Computed values

Within DFT-HSE06, B on Si's site in β-Si3N4 (space group P63/m) (remark: not checked against measurements) is found to have an emission width at 300 K (electron capture at charge 0) of 0.70 eV. Na replacing B (Na(B)) in Al7BN8 (space group Cm, no. 8) (atomically ordered alloy) was studied in DD-RSH-CAM, where its emission width at 300 K (electron capture at charge -1) equals 0.65 eV.